Computed values

Task: estimate the Boltzmann equation in r2SCAN+U+rVV10 result for triclinic MgFeBr₄ in P1̄ (temperature: 300).
Answer: mean width of the phonons, as a share of their frequency, at 300 K by the Boltzmann equation in r2SCAN+U 3.80 % and share of the lattice thermal conductivity that is tunnelling between modes at 300 K by the Boltzmann equation in r2SCAN+U 4.92 %

Task: estimate the Boltzmann equation in r2SCAN+U result for orthorhombic Al₂VO₅ in Cmcm.
Answer: mean width of the phonons, as a share of their frequency, at 300 K by the Boltzmann equation in r2SCAN+U 8.41 %